Simulation summary

With DFT (r2SCAN), we obtain for Pd₈GaSi₂ (C2/m, #12) a 4d orbital population per Pd atom (occupied states) of 9.3, a DOS-weighted average of E − EF over occupied Pd 4d states of -3.14 eV, a 4s orbital population per Ga atom (occupied states) of 1.2, a DOS-weighted average of E − EF over occupied Ga 4s states of -6.98 eV, a 4p orbital population per Ga atom (occupied states) of 2.1 and a DOS-weighted average of E − EF over occupied Ga 4p states of -3.39 eV.